First-principles data

Formula  Space group  Case  experiment  Theory  Remark  Result
PtCoSi2  Pmc21  -  -  DFT (PBEsol)  -  average volume per atom 13.1 Å³/atom
AlGaScN3  I4mm  at 8 GPa  -  WC  -  calculated smallest valence-to-conduction band gap at the same k-point 0.676 eV
cubic antiperovskite Ca3GeO  Pm-3m  at 8 GPa  -  DFT (PBEsol)  -  lowest optical phonon frequency at Γ (imaginary shown as negative) 134.4 cm⁻¹
VAu3  P4/mmm  -  -  DFT (LDA)  not the ground state; doubtful  average volume per atom 15.5 Å³/atom
Cu2LaP2  P-3m1  -  -  DFT (r2SCAN)  -  electrical resistivity at 300 K 23.0 micro-ohm cm
MoRhAl  I4mm  -  -  DFT (r2SCAN)  -  ΔEf -0.52 eV/atom
Mn2SrBa2O8  R-3m  +0.75% biaxial strain in the (0001) plane  -  r2SCAN+rVV10  -  largest on-site spin moment 1.537 μ_B; strain energy 0.732 meV per atom; mean in-plane stress σ∥ (positive = tensile) 1.034 GPa
InPd5As  P4/mmm  -  -  DFT (r2SCAN)  -  electrical resistivity at 300 K 13.0 micro-ohm cm
Cu3PtHg2  P-3m1  -  -  hybrid DFT (HSE06)  -  near-Fermi-level density of states (DOS, window half-width ≈ 0.2 eV) 0.246 states/eV per atom; elastic stiffness constant C11 193.1 GPa; elastic stiffness constant C12 114.1 GPa; elastic stiffness constant C13 79.94 GPa; elastic stiffness constant C33 207.2 GPa; elastic stiffness constant C44 20.99 GPa
IrAgTl2Cl6  P-3m1  on the lattice of Cs2AgIrCl6  -  hybrid DFT (HSE06)  -  calculated smallest valence-to-conduction band gap at the same k-point 3.558 eV
2H-aluminum monophosphide  -  at 3 GPa  AlP (cubic, F-43m) at ambient pressure: thermal conductivity 92 W/(m K); AlP (zincblende, F-43m) at ambient pressure: thermal conductivity 0.9 W/(cm K)  PET-MAD-S 1.6 (machine-learned potential)  -  average lattice thermal conductivity at 300 K 124.0 W/m·K; lattice thermal conductivity perpendicular to the c axis at 300 K 125.6 W/m·K; c-axis lattice thermal conductivity at 300 K 120.8 W/m·K; isotropic average of the lattice thermal conductivity tensor at 300 K in the absence of isotopic disorder 124.0 W/m·K
Al3CuNbTa  R3m  -1% uniaxial strain along [1-100]  -  DFT (PBEsol)  without LO-TO splitting  ω_max(Γ) 554 cm⁻¹